Simulation summary

Compound  Symmetry  Method  Remark  Result
monoclinic diindium pentatelluride  C2/m  r2SCAN + spin-orbit coupling  The undoped crystal's own electrons and holes change the coefficient by 10 μV/K or more up to 10¹⁹ per cm³ at 900 K, and the second set's often at heavier doping and lower temperature too. Those values hang on the gap, and on giving electrons and holes the same relaxation time. r2SCAN usually makes a gap too narrow  Seebeck coefficient S of the undoped material in its most conductive direction at 900 K -61 μV K⁻¹
alpha-tin monosulfide  -  HSE06 + spin-orbit coupling  -  intrinsic thermopower at 300 K -108 μV K⁻¹
Sr2Cu2ZnO2S2  I4/mmm  r2SCAN + spin-orbit coupling  -  undoped thermopower at 600 K with ∇T along a -289 μV K⁻¹; intrinsic c-axis thermopower at 600 K -1161 μV K⁻¹
β-calcium nitride  -  HSE06 + spin-orbit coupling  -  undoped thermopower at 900 K with ∇T along a -745 μV K⁻¹; intrinsic c-axis thermopower at 900 K -784 μV K⁻¹
NaNbN2  R-3m  r2SCAN + spin-orbit coupling  -  intrinsic c-axis thermopower at 600 K -889 μV K⁻¹
KTl  P63/mmc  r2SCAN + spin-orbit coupling  The undoped crystal's own electrons and holes change the coefficient by 10 μV/K or more up to 10²⁰ per cm³ at 300 K, up to 10²⁰ at 600 K and up to 10²⁰ at 900 K, and the second set's often at heavier doping and lower temperature too. Those values, of which some even have their sign reversed, hang on the overlap, and on giving electrons and holes the same relaxation time. r2SCAN can close a real gap  intrinsic c-axis thermopower at 600 K 17 μV K⁻¹
Ag2Te2O7  Imma  HSE06 + spin-orbit coupling  The holes are so heavy that they may hop rather than move in bands, which the calculation assumes  undoped thermopower at 600 K with ∇T along a -521 μV K⁻¹; undoped thermopower at 900 K with ∇T along a -360 μV K⁻¹; intrinsic b-axis thermopower at 600 K -475 μV K⁻¹; intrinsic b-axis thermopower at 900 K -338 μV K⁻¹; intrinsic c-axis thermopower at 600 K -487 μV K⁻¹; intrinsic c-axis thermopower at 900 K -352 μV K⁻¹
Ba3Ge2N2  P21/m  HSE06 + spin-orbit coupling  -  Seebeck coefficient S of the undoped material at 300 K along the axis of second-highest conductivity 1 μV K⁻¹; Seebeck coefficient S of the undoped material at 600 K along the axis of second-highest conductivity 0 μV K⁻¹; Seebeck coefficient S of the undoped material at 900 K along the axis of second-highest conductivity -4 μV K⁻¹
SrZrSe3  Pnma  HSE06 + spin-orbit coupling  -  intrinsic thermopower at 300 K 167 μV K⁻¹
trigonal SiAs4Te7  P-3m1  r2SCAN + spin-orbit coupling  The undoped crystal's own electrons and holes change the coefficient by 10 μV/K or more up to 10¹⁹ per cm³ at 300 K, up to 10²⁰ at 600 K and up to 10²⁰ at 900 K, and the second set's often at heavier doping and lower temperature too. Those values, of which some even have their sign reversed, hang on the gap, and on giving electrons and holes the same relaxation time. r2SCAN usually makes a gap too narrow. HSE06 gives these bands a gap of 0.17 eV  undoped thermopower at 300 K with ∇T along a 41 μV K⁻¹; undoped thermopower at 600 K with ∇T along a -29 μV K⁻¹; undoped thermopower at 900 K with ∇T along a -58 μV K⁻¹; intrinsic c-axis thermopower at 300 K 291 μV K⁻¹
rhombohedral InYSe2  R-3m  HSE06 + spin-orbit coupling  -  undoped thermopower at 600 K with ∇T along a 167 μV K⁻¹; undoped thermopower at 900 K with ∇T along a 70 μV K⁻¹; intrinsic c-axis thermopower at 600 K 809 μV K⁻¹; intrinsic c-axis thermopower at 900 K 544 μV K⁻¹
orthorhombic Sc2GeS4  Pnma  HSE06 + spin-orbit coupling  -  intrinsic b-axis thermopower at 900 K 55 μV K⁻¹
orthorhombic InBiS3  Pnma  HSE06 + spin-orbit coupling  -  intrinsic thermopower at 900 K -553 μV K⁻¹
orthorhombic Ba2Ge  Pnma  r2SCAN + spin-orbit coupling  The undoped crystal's own electrons and holes change the coefficient by 10 μV/K or more up to 10¹⁸ per cm³ at 300 K, up to 10¹⁹ at 600 K and up to 10²⁰ at 900 K, and the second set's often at heavier doping and lower temperature too. Those values, of which some even have their sign reversed, hang on the gap, and on giving electrons and holes the same relaxation time. r2SCAN usually makes a gap too narrow. HSE06 gives these bands a gap of 0.33 eV  intrinsic thermopower at 900 K -36 μV K⁻¹
β-hafnium nitride bromide  R-3m  r2SCAN + spin-orbit coupling  -  intrinsic thermopower at 900 K -318 μV K⁻¹
rhombohedral Sn3Bi2Se6  R-3m  HSE06 + spin-orbit coupling  -  intrinsic c-axis thermopower at 300 K 194 μV K⁻¹; intrinsic c-axis thermopower at 600 K 225 μV K⁻¹; intrinsic c-axis thermopower at 900 K 223 μV K⁻¹
BaLaAuTe2Se  Cmcm  HSE06 + spin-orbit coupling  -  undoped thermopower at 600 K with ∇T along a 35 μV K⁻¹
rhombohedral Bi2Ba3Te2S4  R-3m  r2SCAN + spin-orbit coupling  The undoped crystal's own electrons and holes change the coefficient by 10 μV/K or more up to 10¹⁸ per cm³ at 300 K, up to 10¹⁹ at 600 K and up to 10²⁰ at 900 K, and the second set's often at heavier doping and lower temperature too. Those values, of which some even have their sign reversed, hang on the gap, and on giving electrons and holes the same relaxation time. r2SCAN usually makes a gap too narrow. HSE06 gives these bands a gap of 0.33 eV  intrinsic c-axis thermopower at 300 K -267 μV K⁻¹; intrinsic c-axis thermopower at 600 K -140 μV K⁻¹; intrinsic c-axis thermopower at 900 K -89 μV K⁻¹
rhombohedral AuCoS2  R-3m  HSE06 + spin-orbit coupling  -  undoped thermopower at 600 K with ∇T along a -112 μV K⁻¹; intrinsic c-axis thermopower at 900 K -184 μV K⁻¹
trigonal Sr3TeS2  P-3m1  HSE06 + spin-orbit coupling  -  intrinsic thermopower at 900 K -540 μV K⁻¹
tetragonal Ni2WC8N8  I4/mcm  r2SCAN + spin-orbit coupling  The undoped crystal's own electrons and holes change the coefficient by 10 μV/K or more up to 10¹⁸ per cm³ at 900 K, and the second set's often at heavier doping and lower temperature too. Those values hang on the gap, and on giving electrons and holes the same relaxation time. r2SCAN usually makes a gap too narrow  undoped thermopower at 900 K with ∇T along a 151 μV K⁻¹
Ba2Zn2Sb2O  P63/mmc  r2SCAN + spin-orbit coupling  The undoped crystal's own electrons and holes change the coefficient by 10 μV/K or more up to 10¹⁹ per cm³ at 900 K, and the second set's often at heavier doping and lower temperature too. Those values hang on the gap, and on giving electrons and holes the same relaxation time. r2SCAN usually makes a gap too narrow. HSE06 gives these bands a gap of 0.85 eV  undoped thermopower at 300 K with ∇T along a 186 μV K⁻¹
monoclinic CuSrSbTe3  P2_1/m  HSE06 + spin-orbit coupling  -  undoped Seebeck coefficient along the third-best conducting direction at 600 K -279 μV K⁻¹; undoped Seebeck coefficient along the third-best conducting direction at 900 K 9 μV K⁻¹
rhombohedral Sb2TeS2  R3m  r2SCAN + spin-orbit coupling  The undoped crystal's own electrons and holes change the coefficient by 10 μV/K or more up to 10¹⁸ per cm³ at 600 K and up to 10¹⁹ at 900 K, and the second set's often at heavier doping and lower temperature too. Those values hang on the gap, and on giving electrons and holes the same relaxation time. r2SCAN usually makes a gap too narrow. HSE06 gives these bands a gap of 0.70 eV  undoped thermopower at 600 K with ∇T along a -3 μV K⁻¹; undoped thermopower at 900 K with ∇T along a 1 μV K⁻¹
SrMg2Bi2  P-3m1  r2SCAN + spin-orbit coupling  The undoped crystal's own electrons and holes change the coefficient by 10 μV/K or more up to 10¹⁸ per cm³ at 600 K and up to 10¹⁹ at 900 K, and the second set's often at heavier doping and lower temperature too. Those values hang on the gap, and on giving electrons and holes the same relaxation time. r2SCAN usually makes a gap too narrow. HSE06 gives these bands a gap of 0.50 eV  intrinsic thermopower at 300 K -135 μV K⁻¹
orthorhombic In4IrSr  Pmma  r2SCAN + spin-orbit coupling  The undoped crystal's own electrons and holes change the coefficient by 10 μV/K or more up to 10²¹ per cm³ at 300 K, up to 10²¹ at 600 K and up to 10²¹ at 900 K, and the second set's often at heavier doping and lower temperature too. Those values hang on the overlap, and on giving electrons and holes the same relaxation time  undoped thermopower at 300 K with ∇T along a 7 μV K⁻¹; undoped thermopower at 600 K with ∇T along a 19 μV K⁻¹; undoped thermopower at 900 K with ∇T along a 26 μV K⁻¹; intrinsic b-axis thermopower at 300 K 0 μV K⁻¹; intrinsic b-axis thermopower at 600 K 1 μV K⁻¹; intrinsic b-axis thermopower at 900 K 3 μV K⁻¹
monoclinic antimony selenide  C2/m  r2SCAN + spin-orbit coupling  The undoped crystal's own electrons and holes change the coefficient by 10 μV/K or more up to 10¹⁸ per cm³ at 600 K and up to 10¹⁹ at 900 K, and the second set's often at heavier doping and lower temperature too. Those values, of which some even have their sign reversed, hang on the gap, and on giving electrons and holes the same relaxation time. r2SCAN usually makes a gap too narrow. HSE06 gives these bands a gap of 0.75 eV  Seebeck coefficient S of the undoped material at 900 K along the axis of second-highest conductivity -145 μV K⁻¹
FeOCl-type zirconium nitride iodide  -  HSE06 + spin-orbit coupling  -  undoped thermopower at 900 K with ∇T along a 210 μV K⁻¹; intrinsic b-axis thermopower at 900 K -828 μV K⁻¹; intrinsic c-axis thermopower at 900 K 1334 μV K⁻¹
trigonal cesium bismuth bromide  P-3m1  r2SCAN + spin-orbit coupling  -  intrinsic thermopower at 900 K -238 μV K⁻¹
tetragonal WRh2O6  P4_2/mnm  HSE06 + spin-orbit coupling  -  intrinsic thermopower at 600 K -568 μV K⁻¹
monoclinic BiZnBa2P  P2_1/m  HSE06 + spin-orbit coupling  -  undoped Seebeck coefficient along the third-best conducting direction at 300 K 208 μV K⁻¹; undoped Seebeck coefficient along the third-best conducting direction at 600 K -3 μV K⁻¹
orpiment (arsenic trisulfide)  -  r2SCAN + spin-orbit coupling  -  intrinsic thermopower at 900 K 88 μV K⁻¹